transition-state theory on optB88-vdW//r2SCAN+rVV10 predicts that Hf(NO3)4 adsorbed on amorphous Ta₂O₅ with 4.7 OH/nm² (cell footprint 1.27 nm², gas pressure set to 10 Pa) (remark: not checked against measurements; one patch of a glass that a learned potential made; the slab has a lower form) has a log10 of the equilibrium fractional coverage by the intact molecule, ignoring reactions (250 °C) of 0.0.